DFT results

Compound; System; Functional; Remark; Energy barrier ΔE for ferroelectric switching [meV per 4-atom cell]
single GeS sheet adopting the SnS crystal structure; at +4% strain along the armchair axis with the other axis held, uniform polarization reversal at fixed lattice; LDA; not checked against measurements; 151.71